## MgTaRh₂ (100) surface in I4/mmm, No. 139, 8.4 Å thin film
HISS results
remark: doubtful: it includes the strain energy of another functional's geometry
surface energy γ: 2.28 J/m2

## TaTe₅ in Cmcm, No. 63, sheet, number of layers: 1
r2SCAN+D3(BJ) results
E_f: -0.09 eV per atom

## Cs₄AgI₃ in Cmmm, No. 65, point defect Se_I (site 2 of 2), substituted fraction x = 1/12
r2SCAN+D4 results
remark: doubtful: it includes the strain energy of another functional's geometry
substitutional energy: 2.51 eV

## Sr₂Ir₄InSb₃ in C222, No. 21, point defect Ga_Sb (4-fold site), substituted fraction x = 1/9
HSE06 results
substitutional energy: 0.31 eV

## scheelite-type CsTcO4 in I41/a
r2SCAN results
E_f: -1.92 eV per atom

## D019 WIr₃, point defect Cr_W, substituted fraction x = 1/6
HSE06 results
density of states within about 0.4 eV of the Fermi energy: 0.368 states/eV per atom
spin polarization ratio near the Fermi energy: 9.71 %
total spin moment per cell: 3.068 Bohr magnetons
highest spin moment of any atom: 3.063 Bohr magnetons

## Sc6Sb5Te in C2/m, (010) surface, 18.5 Å film
vdW-DF3-opt1 results
work function φ: 4.23 eV

## Y₆As₅S in C2/m, No. 12
rMS-RPBEl results
density of states within about 0.4 eV of the Fermi energy: 0.169 states/eV per atom